Simulation summary

Crystal, Symmetry, Case, Functional, Remark, Result
orthorhombic TiSi(010) surface, Cmmm, 12.4 Å film, DFT-PBEsol, -, DOS within ~0.2 eV of EF 0.701 states/eV per atom
RbNa2AcI6, R3, "Ti substituting for Ac, 1 in 4", DFT-r2SCAN, -, total spin magnetic moment of the cell 1 μ_B; max. atomic spin moment ms 1.001 μ_B
GeSe, -, "Al substituting for Ge in a sheet, 6.25% Al", DFT-r2SCAN, doubtful, ionisation energy 4.9 eV
monoclinic W2S2SeTe, Cm, "two-dimensional crystal, 1 layer", PET-OMat-S+D3(BJ) (machine-learned potential), -, formation energy -0.5 eV/atom
orthorhombic Pt6Ni5Zn, Immm, -, DFT-PBEsol, -, average volume per atom 13 Å3/atom
rutile GeO2, P42/mnm, -, SCAN, -, 50th-percentile optical transition energy 11.07 eV
tetragonal CoSn2(101) surface, I4/mcm, 8.2 Å film, DFT-PBEsol, -, DOS within ~0.2 eV of EF 0.697 states/eV per atom
cubic NbCoCuIn, F-43m, -, HISS+SOC, -, calculated band gap 0.2 eV
Ti3AgTe6, R-3, "(11-20) surface, 13.1 Å film", DFT-HSE06, -, electron work function 5.1 eV
Nb2W4C3N3, P3m1, "Ta substituting for Nb (next to 6 C), 16.7% Ta", MS1, -, DOS within ~0.4 eV of EF 0.252 states/eV per atom
monoclinic La2Ir2Pt4Zn, C2/m, -, r2SCAN+rVV10, doubtful: it includes the strain energy of another functional's geometry, formation energy -0.7 eV/atom
V2CS2, P-3m1, "sheet, 3 layers", rVV10, -, calculated band gap 0.0 eV
monoclinic Mg2AgInSe4, Cm, -, DFT-HSE06, -, calculated minimum direct energy gap 1.142 eV
monoclinic Ca6Sc2N2Bi3Sb, C2, -, DFT-HSE06, -, calculated band gap 0.3 eV
orthorhombic MgZnTe2(100) surface, Pnma, 11.2 Å film, DFT-PBEsol, -, surface energy γ 0.3 J/m2
monoclinic MgCo6Zn6, C2/m, "Rh atom occupying a Co lattice site (site 1 of 2), 1 in 12", DFT-HSE06, -, DOS within ~0.4 eV of EF 0.239 states/eV per atom; spin polarization around the Fermi energy 18.19 %; total spin magnetic moment of the cell 18.77 μ_B; max. atomic spin moment ms 1.895 μ_B
monoclinic Ba2Cu4Zn5(100) surface, C2/m, 15.3 Å film, DFT-PBEsol, -, electron work function 2.6 eV
Fr2AsOF5, I4mm, "(100) surface, 6.4 Å film", DFT-HSE06, -, surface energy γ 0.1 J/m2
monoclinic Zn2Ga2Al3, C2/m, -, MACE-MPA-0 (machine-learned potential), -, "Hill shear modulus 11.65 GPa; VRH Young's modulus 32.98 GPa; VRH Poisson's ratio 0.416; aggregate compressional wave velocity VP 4.032 km/s; speed of sound (shear waves, polycrystal) 1.528 km/s; Debye temperature derived from elastic moduli 201.9 K"
Cr4ZnC2P, P-6m2, -, DFT (LDA), -, DOS within ~0.4 eV of EF 0.925 states/eV per atom
CeNiB4, I4/mmm, "neutral Ce vacancy (20-fold site), 24-atom cell", DFT-r2SCAN, -, DOS within ~0.4 eV of EF 0.732 states/eV per atom
Cd2OS, P3m1, "neutral Cd vacancy (next to 3 O and 1 S), 36-atom cell", DFT-HSE06, -, calculated HOMO-LUMO energy gap ΔEHL 0.180 eV; max. atomic spin moment ms 0.205 μ_B
LuFe2Si2, I4/mmm, "(100) surface, 3.9 Å film", DFT-r2SCAN, -, DOS within ~0.2 eV of EF 0.514 states/eV per atom; spin polarization around the Fermi energy -6.88 %; max. atomic spin moment ms 2.434 μ_B
triclinic In5AlAs2P4, P1, -, DFT-HSE06, -, "E_mix (ref. In5AlAs6 and In5AlP6, both R3) 2.426 meV per atom"